Calculated properties

Task: estimate the LC-ωPBE-D3(BJ)/SMD//B3LYP-D4 result for the cleavage of the Ge–Ge bond in the Ge cluster model GeH$_2$(GeH$_3$)-GeH$_3$ by aqueous HF$_2$⁻ (reactants plus 3 explicit H2O, etchant conc. 1 M, direct non-adduct route) (remark: this method missed its lab check; a lower path may exist; ωB97M-V's barriers for Ge and SiGe are far above those from measured etch rates).
Answer: Gibbs energy barrier at 25 °C (largest rise from the reactants or any minimum reached first) 162.8 kJ/mol and log10 of the Eyring rate per bond in s⁻¹ (25 °C, 1 mol/L of etchant) -15.7

Task: estimate the optB88-vdW//PBE0-D3(BJ) result for the gas-phase reaction CH3NCHC(CH2)OH → CH2C(OH)CHN + CH3.
Answer: reaction enthalpy at 298 K 328.3 kJ/mol

Task: estimate the LAK on r2SCAN geometries result for an O vacancy holding two H (charge +1; as two H on metals; the missing O was bonded to 1 In and 3 Zn; nearest metals Zn at 1.8 Å, Zn at 1.9 Å, Zn at 2.1 Å, In at 2.6 Å and Ga at 3.2 Å) in amorphous mixed oxide of indium, gallium and zinc in the atomic proportions 1:1:4 (remark: not checked against measurements; a learned potential made the glass; this form is never the stable one in HSE06).
Answer: standard deviation of the whole ESR pattern from In, Ga and H hyperfine splittings 11.4 mT, standard deviation of the whole ESR pattern from In, Ga and H hyperfine splittings (without the nucleus that adds most) 5.9 mT and participation ratio of the spin (as a share of a cell of about 160 atoms) 0.060

Q: What does rev-vdW-DF2 give for CH$_3$CH$_2$C/RuSi(110) (CsCl-type, Ru/Si-terminated)?
A: The net Bader charge on the adsorbate is -0.96 e, the work function change on adsorption (one adsorbate per 0.97 nm²) is -0.35 eV and the highest harmonic wavenumber of the adsorbate is 3015 cm-1.

Q: What does r2SCAN-D4//PBE0-D3(BJ) give for the gas-phase reaction Hf(iPr)(OMe)3 → Hf(OMe)3 + iPr (remark: not checked against measurements)?
A: The bond dissociation enthalpy at 298 K is 252.4 kJ/mol.

Task: estimate the DFT-HSE06 result for diffusion of interstitial sulfur in alpha-alumina (space group R$\bar{3}$c) (path: the lowest for long-range travel, charge -2) (remark: a rival form or path lies close; not checked against measurements).
Answer: lowest principal value of the saddle's elastic dipole less the ground state's orientation average (positive if it expands the crystal) -10.3 eV, middle principal value of the saddle's elastic dipole less the ground state's orientation average (positive if it expands the crystal) -4.6 eV and highest principal value of the saddle's elastic dipole less the ground state's orientation average (positive if it expands the crystal) 5.8 eV

Task: estimate the B2GP-PLYP-D3(BJ)//ωB97X-D3(BJ) result for the gas-phase dissociative ionization e⁻ + ZrCl3Br → ZrCl3⁺ + Br + 2 e⁻ (remark: not checked against measurements).
Answer: thermochemical threshold energy at 0 K 12.14 eV

Task: estimate the r2SCAN ΔSCF on r2SCAN+rVV10 geometries result for a surface N atom (bonded to 2 H and Si, and to Al of the adsorbate; 0.9 Å below the adsorbate-free surface's top heavy atom) beside intact adsorbed AlMe3 on NH$_2$/NH-terminated a-Si$_3$N$_4$ (4.3 NH$_2$ nm⁻², 4.3 NH nm⁻²) (coverage 0.86 × 10¹⁴ cm⁻²) (remark: its lab check passed, but had no case like this; one small patch, and a learned potential made the glass; the surface is metastable, as it has a lower form).
Answer: core-level N 1s binding energy (from the vacuum level of the adsorbate-free surface, calibrated to one measured line) 403.30 eV, core-level N 1s binding-energy shift (relative to the substrate's own line) 2.28 eV, initial-state part of the N 1s shift (relative to the substrate's own line) 1.59 eV and final-state (screening) part of the N 1s shift (relative to the substrate's own line) 0.69 eV

Task: estimate the ωB97M-V//ωB97X-D3(BJ) result for gaseous IrFCl⁻ (triplet, anion of: chlorofluoroiridium) (remark: the singlet is spin-contaminated, so the true gap is probably about twice this).
Answer: electronic energy of the singlet relative to the triplet 0.40 eV

Task: estimate the ωB97M-V//ωB97X-D3(BJ) result for gaseous PtO2 (name: platinum dioxide).
Answer: ground-state spin multiplicity 1

Q: What does DFT-r2SCAN give for a Ga atom (with a share of the trapped electrons; neighbours O at 1.88, 1.90 and 1.94 Å; nearest metal Ga at 2.51 Å; 1.44 Å from the defect) at an O vacancy (charge 0; the missing O was bonded to 1 In and 3 Ga; nearest metals Ga at 1.4 Å, Ga at 1.5 Å, Ga at 2.4 Å, In at 2.4 Å and Ga at 3.2 Å) in amorphous mixed oxide of indium, gallium and zinc in the atomic proportions 1:3:2 (remark: not checked against measurements; a learned potential made the glass; with the core hole its sign may differ)?
A: The initial-state Ga 1s binding-energy shift (relative to its element's mean in the defect-free film) is 0.29 eV and the initial-state Ga 1s binding-energy shift (relative to the same atom without the defect) is 0.15 eV.

Task: estimate the harmonic transition-state theory on RPBE//rev-vdW-DF2 result for the reaction CHNH2* → CHNH* + H* on Si-terminated tetragonal WSi2(112).
Answer: log10 of the backward rate constant in s⁻¹ (300 °C, per site at unit coverages) 4.5